Compound & System & Theory & Remark & Result \\
\hline
wurtzite ZnO(0001) sandwiched between short-circuited Mo-terminated MoN(0001) electrodes & 8 cation planes thick, NiAs-type MoN strained to fit the film, single domain, at the interface that the polarization points toward & r2SCAN+rVV10 & not checked against measurements; an interface reacted; the film reconstructed here & areal density of contacts between oxygen in the film and molybdenum in the electrode 11.1 per nm²; shortest O(film)–Mo(electrode) distance 2.15 angstrom; mean separation of film O and electrode Mo atoms in contact across the interface 2.15 angstrom; areal density of contacts between zinc in the film and molybdenum in the electrode 33.3 per nm²; shortest Zn(film)–Mo(electrode) distance 2.75 angstrom; mean separation of film Zn and electrode Mo atoms in contact across the interface 2.78 angstrom \\
ferroelectric o-phase (Pca21) Hf$_{0.5}$Zr$_{0.5}$O$_{2}$ (001) layer between two grounded Ti-terminated TiN (111) contacts & 8 cation planes thick, ordered alloy, rock-salt TiN strained to fit the film, abrupt single-domain model, polarization counted from cubic fluorite, with Mo in place of the metal of the electrode's first plane at its top interface, polarized toward the top interface, at the interface that the polarization points toward & r2SCAN+rVV10 & not checked against measurements & areal density of contacts between oxygen in the film and molybdenum in the electrode 10.1 per nm²; shortest O(film)–Mo(electrode) distance 2.05 angstrom; mean separation of film O and electrode Mo atoms in contact across the interface 2.19 angstrom; areal density of contacts between hafnium in the film and molybdenum in the electrode 12.6 per nm²; shortest Hf(film)–Mo(electrode) distance 2.76 angstrom; mean separation of film Hf and electrode Mo atoms in contact across the interface 3.17 angstrom \\